DFT results

Task: estimate the revPBE result for LiBaTiBiO6 (F-43m) (at 12 GPa).
Answer: electron effective mass 0.35 electron masses

Q: What does revPBE give for Ba2TiSnO6 (Pmm2) (pressure: 6 GPa)?
A: The electron effective mass is 0.35 electron masses.

Task: estimate the r²SCAN result for Cd3ZnTe2Se2 (Amm2) (-3.6% strain along [001], no Poisson relaxation).
Answer: electron effective mass 0.10 electron masses

Q: What does AM05 give for ferroelectric LiNbO3 (R3c) (remark: doubtful)?
A: The electron effective mass is 1.09 electron masses.

Experiment gives SiC (P63mc) an electron mass of 0.36 m_e (4H, 300 K).
Q: What does WC give for 4H-SiC?
A: The electron effective mass is 0.35 electron masses.

Task: estimate the PBEsol result for HfSiC2 (R3m) (remark: doubtful).
Answer: electron effective mass 0.45 electron masses

Task: estimate the mBJ result for LiBiO3 (R-3).
Answer: electron effective mass 0.57 electron masses

Task: estimate the MS2 result for cristobalite-type BPO4 (I-4).
Answer: electron effective mass 0.55 electron masses